Simulation summary

monoclinic ScY4La (C2/m)
functional: r2SCAN
net magnetization: 0.0 μB per atom

tetragonal PdRh3La2P4 (P-4m2)
functional: r2SCAN
⟨q_Bader⟩(La): 1.61 e
⟨q_Bader⟩(Rh): -0.37 e
⟨q_Bader⟩(Pd): -0.26 e
⟨q_Bader⟩(P): -0.46 e

tetragonal Al8Cu4U (I4/mmm)
functional: r2SCAN
average atomic basin volume of uranium from Bader analysis: 22.3 Å3
average atomic basin volume of copper from Bader analysis: 17.7 Å3
average atomic basin volume of aluminum from Bader analysis: 12.9 Å3

orthorhombic Zn2IrMg8 (Imm2)
functional: r2SCAN
absorptive part of the interband relative permittivity at 3 eV: 9.4
absorptive part of the interband relative permittivity at 5 eV: 2.7

ScTiSbO6 (P-31c)
functional: r2SCAN
⟨q_Bader⟩(Sc): 2.21 e
⟨q_Bader⟩(Ti): 2.36 e
⟨q_Bader⟩(Sb): 3.07 e
⟨q_Bader⟩(O): -1.27 e

trigonal RbTbSe2O8 (P-3)
functional: r2SCAN
CBM effective mass: 0.62 m0

tetragonal PaRb2I5Br (I4mm)
functional: r2SCAN+rVV10
net magnetization: 0.0 μB per atom

trigonal In2Zn2Ba3Ge4 (P-3m1)
functional: r2SCAN
wavelength of the reflectance dip: 490 nm
reflectance at the dip: 42 %

tetragonal CuRhNb2 (P4/mmm)
functional: r2SCAN
ΔE_f: -0.2 eV per atom

monoclinic LiAsBr4 (C2/c)
functional: r2SCAN+rVV10
valence band DOS mass: 2.0 m0
valence-band effective DOS at 300 K: 7.2e+19 cm^-3
VB1–VB2 splitting: 0.02 eV

orthorhombic Eu4CaF10 (Immm)
functional: r2SCAN
m_e* along a: 0.52 m0
effective electron mass in the b direction: 0.53 m0
electron effective mass m_e* along the c direction: 0.55 m0

tetragonal In2LaCa (I4/mmm)
functional: r2SCAN
incompressibility: 47 GPa

cubic InNiCoNb (F-43m)
functional: r2SCAN
Co–In nearest-neighbor distance: 2.67 Å
Nb–Ni nearest-neighbor distance: 2.67 Å

RuIn3 (P42/mnm)
functional: r2SCAN
in-plane (ab) hole effective mass: 0.55 m0
c-axis hole mass m_h,c: 0.29 m0

monoclinic NpMgNa2Se4 (P2/m)
functional: r2SCAN
magnesium electric field gradient (V_zz): -0.22 ×10²¹ V/m²
EFG asymmetry parameter η at the Mg site: 0.86
absolute value of eQV_zz/h at the magnesium nucleus: 1.07 MHz
highest NQR transition frequency for Mg: 0.289 MHz

rhombohedral CeNa2RbBr6 (R3)
functional: r2SCAN+U
electron effective mass for density of states calculations: 38 m0
CB effective density of states at 300 K: 5.9e+21 cm^-3
energy separation to the next conduction band of the same spin: 0.00 eV
ΔE from CBM to opposite-spin CBM: 0.86 eV
valence band DOS mass: 23 m0
valence-band effective DOS at 300 K: 2.7e+21 cm^-3

tetragonal ordered LaIn0.8Al0.2 (P4/mmm)
functional: r2SCAN
plasma frequency ω_p: 3.00 eV
v_F,rms: 5.07 ×10⁵ m/s
ρλ: 36.1 ×10⁻¹⁶ Ω m²
minimum unscreened plasma frequency: 2.75 eV
plasma frequency along the direction where it is highest: 3.11 eV
ρλ along the most favorable axis: 32.1 ×10⁻¹⁶ Ω m²

monoclinic In4Ni2La3 (C2/m)
functional: r2SCAN
In 5s electron count per atom (filled states): 1.1
indium 5s band centre (filled states only, Fermi level at zero): -5.58 eV
In 5p electron count per atom (filled states): 2.1
indium 5p band centre (filled states only, Fermi level at zero): -1.89 eV

Ni2RhPt (P4/mmm)
functional: r2SCAN
absolute local spin moment on Ni including SOC: 0.97 μ_B
absolute local spin moment on Rh including SOC: 0.86 μ_B
absolute local spin moment on Pt including SOC: 0.42 μ_B
net spin magnetic moment including spin–orbit interaction: 3.05 μB per formula unit

trigonal CsPrSe2O8 (P-3)
functional: r2SCAN shifted to the HSE06 gap
remark: 4f levels left out
direct absorption onset at α = 1 μm⁻¹: 6.60 eV
calculated optical absorption onset relative to E_g: 0.43 eV
direct absorption onset at α = 10 μm⁻¹: 7.41 eV
α_direct at λ = 589 nm: 0.00 per μm
ideal solar cell efficiency for a 0.5 μm thick absorber with direct absorption only: 0.0 %

C11H13ClN2O2 (P21)
functional: HSE06
calculated minimum vertical gap between the valence and conduction bands: 4.17 eV
calculated electronic band gap E_g with SOC included: 4.17 eV

monoclinic CoK2F4 (C2/m)
functional: r2SCAN+U shifted to the HSE06 gap
direct absorption onset at α = 1 μm⁻¹: 6.59 eV
calculated optical absorption onset relative to E_g: 1.56 eV
direct absorption onset at α = 10 μm⁻¹: 7.16 eV
α_direct at λ = 589 nm: 0.00 per μm
ideal solar cell efficiency for a 0.5 μm thick absorber with direct absorption only: 0.0 %

tetragonal CrFr2F5 (P4/mmm)
functional: r2SCAN+U
energy above the convex hull: 0.0 meV/atom
crystal density: 5.38 g/cc
ΔE_f with SOC: -3.070 eV per atom

orthorhombic Mo8W3Ta (Immm)
functional: r2SCAN
ΔE_f: -0.1 eV per atom